Simulation summary

According to DFT (PBEsol), Rb2Ga2SiGe in P-6m2, #187 ((0001) in-plane biaxial strain of +3%) has a volume of 30.5 Å³/atom.
At the SCAN level, KNa2Au3SbP in R3m, #160 shows a mean electron mass of 0.13 m_e.
According to DFT (PBEsol), Ti4Pt4Ge3Si in Pmm2, #25 (remark: doubtful) has a static permittivity of 23.8.
At the M06-HF level, In2AlN3 in P3m1, #156 ((0001) in-plane biaxial strain of -3%) shows a calculated band gap of 7.55 eV.
According to r2SCANh, Ga3Al2As3P2 in Cm, #8 has a calculated band gap of 2.22 eV.
According to r2SCAN meta-GGA, Pb3SnSeTe3 in P4/mmm (+2% biaxial strain in the (001) plane) has a volume of 34.2 Å³/atom.
At the DFT (PBEsol) level, SrHfO3 in R-3, #148 (remark: without LO-TO splitting) shows a top optical phonon of 654 cm-1.
According to DFT (PBEsol), SnMo3Se8 in R-3, #148 has an energy of formation of -0.24 eV/atom.
According to HSEsol, Mn2CoZn in P4mm has a density of states within about 0.2 eV of the Fermi level of 0.315 states/eV per atom, a spin polarisation near the Fermi level of -15.41 % and a largest spin moment on one atom of 4.341 μB.
According to DFT (PBEsol), Ti8In in I4/mmm, #139 has an elastic constant C33 of 133.6 GPa, an elastic constant C44 of 88.25 GPa, a Poisson's ratio (Hill average) of 0.314, a longitudinal speed of sound in a polycrystal of 5.790 km/s, a transverse speed of sound in a polycrystal of 3.014 km/s and an elastic Debye temperature of 389.7 K.
According to HSE06 hybrid DFT, IrAsTe in P213, #198 (using the IrSbTe cell parameters) has a calculated smallest direct gap of 1.926 eV.
According to HSE06 hybrid DFT, YAsO2S in P3m1, #156 has a calculated band gap of 3.10 eV.
At the AFQMC level, B7NAs6 in R3 shows a cohesive energy of 4.733 eV/atom.
At the DFT (PBEsol) level, ScZrN in P-6m2, #187 (+1.5% equibiaxial strain in (11-20), other strain components zero) (remark: without LO-TO splitting) shows a top optical phonon of 541 cm-1.
According to DFT (PBEsol), CsNaCdTe2 in I-4m2, #119 has an elastic Debye temperature of 146.6 K.
At the r2SCAN+SOC level, Fr2ZnF5 in P4/mmm, #123 (+2% strain along [110], no Poisson relaxation) shows a calculated band gap of 0.00 eV.